Computed values

compound, case, functional, remark, isotropic ¹⁷⁷Hf hyperfine coupling a [MHz], axial ¹⁷⁷Hf hyperfine coupling b (A∥ = a + 2b) [MHz]
baddeleyite-type hafnium(IV) oxide, "Mg–W complex (Mg(Hf)–W(Hf)), charge -2, spin 1, about C1 symmetry, nucleus: Hf with 7 O at 2.04 to 2.25 Å, 3.42 Å from the atom with the most spin", DD-PBE0 on HSE06 geometries, hardly checked against measurements for such a metal; the isotropic part lacks core polarization, 8.13, 0.24